O<sub>2</sub> molecule at an interstitial site in amorphous InGaZnO with an In:Ga:Zn ratio of 1:1:4, charge -1, as a superoxide ion, with O bonded to Zn at 2.16 Å, In at 2.41 Å, and O bonded to Zn at 2.01 Å by r2SCAN (remark: a learned potential made the glass) -> length of the O-O bond 1.322 Å, highest harmonic vibrational frequency of the defect atoms (host fixed) 1182 cm-1, avg. Bader charge per atom of that O -0.39 e